Calculated properties

Crystal; System; Theory; Remark; Binding energy of the reactant on the surface before reaction (negative if bound) [eV]; Reaction energy from the separated reactants to the product [eV]
bare m-HfO₂(001) surface; etch step SOCl2(g) → Cl (on 2 Hf) + SOCl (on 2 Hf and 1 O), with the surface's Hf-O parted (SOCl2 breaking its S-Cl bond), cell area 1.06 nm²; HSE06-D3(BJ)//r2SCAN+rVV10; "not checked against measurements; the surface is metastable, as it has a lower form"; -1.50; -3.48